PET-MAD-S 1.6 (machine-learned potential) gives InSc2N3 [Immm] a bulk modulus B_0 of 194 GPa.